zero-bias MIM junction of FE Hf$_{0.5}$Zr$_{0.5}$O$_2$(001) (Pca2_1) with Mo(110) on both sides, 8 cation layers thick, ordered alloy, bcc Mo strained to match the film, abrupt single-domain model, polarization referenced to cubic fluorite, top interface with all outermost cations replaced by Al and 1/2 O removed per outermost cation, polarization pointing away from that interface | RPBE on r2SCAN+rVV10 geometries (remark: not checked against measurements) | shift of the top interface's electron barrier from the stoichiometric interface's: 1.04 eV
zero-bias MIM junction of FE Hf$_{0.5}$Zr$_{0.5}$O$_2$(001) (Pca2_1) with W(110) on both sides, 8 cation layers thick, ordered alloy, bcc W strained to match the film, abrupt single-domain model, polarization referenced to cubic fluorite, top interface with all outermost cations replaced by Al and 1/2 O removed per outermost cation, polarization pointing away from that interface | PBEsol on r2SCAN+rVV10 geometries (remark: not checked against measurements) | shift of the top interface's electron barrier from the stoichiometric interface's: 0.74 eV
MFM capacitor at 0 V (ferroelectric: tetragonal P4mm PbTiO$_3$ (001), both electrodes: Pt (001)), 17 cation planes thick, ending in TiO2, fcc Pt strained to fit the film, abrupt single-domain model, with Zr in place of all the outermost cations at its top interface, polarized toward the top interface | r2SCAN+rVV10 (remark: not checked against measurements; a band edge is near the Fermi level in r2SCAN+rVV10, so carriers may spill into the film) | shift of the top interface's electron barrier from the stoichiometric interface's: 1.49 eV
w-Al$_{0.67}$Sc$_{0.33}$N(0001) capacitor (Pt(111) electrodes, shorted, V = 0), 8 cation planes thick, ordered alloy with zigzag chains of the rarer cation, fcc Pt strained to fit the film, abrupt single-domain model, with 1/3 N removed and 1/3 O added for each outermost cation at its top interface, polarized toward the top interface | PBEsol on r2SCAN+rVV10 geometries (remark: not checked against measurements) | shift of the top interface's electron barrier from the stoichiometric interface's: -0.68 eV